DFT results

| Compound | System | Theory | Remark | Fraction of drift momentum lost in surface scattering, 1 - p (0 if specular) | Δρ·d per surface, thick-film limit [μΩ cm nm] |
|---|---|---|---|---|---|
| fcc Cu(100) with 7.8 nm⁻² of Ti, randomly deposited and then annealed | mean of 2 samples, 102 Å² surface cell | PBEsol + Boltzmann transport | the same calculation in r2SCAN missed its lab check; the added atoms have clustered | 0.987 | 11.32 |